Computed values

[HISS] HfPdNiAl (F-43m): density of states N(E) averaged over approximately EF ± 0.2 eV = 0.467 states/eV per atom, mean carrier speed at the Fermi energy = 5.393 10⁵ m/s
[TM] monoclinic Cu2Ag3Co2 (C2/m): density of states N(E) averaged over approximately EF ± 0.2 eV = 0.630 states/eV per atom, spin polarization near the Fermi level = -54.17 %, largest atomic spin magnetic moment = 1.803 μB